{"formula": "Y7LaO12", "sg": "C2/c, No. 15", "case": "temperature: 300 K", "xc": "r2SCAN", "third-order anharmonic force in classically sampled thermal configurations as a percent of the harmonic force": 14, "four-phonon percentage of the total scattering rate of heat-carrying phonons": 3, "percentage of κ_lat carried by phonon coherences": 8}
{"formula": "NiRhAsO6", "sg": "P-31c", "case": "at 300 K", "xc": "r2SCAN+U", "third-order anharmonic force in classically sampled thermal configurations as a percent of the harmonic force": 12, "four-phonon percentage of the total scattering rate of heat-carrying phonons": 4, "percentage of κ_lat carried by phonon coherences": 2}
{"formula": "AgGa5Se8", "sg": "P-42m", "case": "at 300 K", "xc": "r2SCAN+rVV10", "third-order anharmonic force in classically sampled thermal configurations as a percent of the harmonic force": 19, "four-phonon percentage of the total scattering rate of heat-carrying phonons": 15, "percentage of κ_lat carried by phonon coherences": 5}
{"formula": "CuZr3", "sg": "P4/mmm, No. 123", "case": "temperature: 300 K", "xc": "r2SCAN", "third-order anharmonic force in classically sampled thermal configurations as a percent of the harmonic force": 16, "four-phonon percentage of the total scattering rate of heat-carrying phonons": 11, "percentage of κ_lat carried by phonon coherences": 8}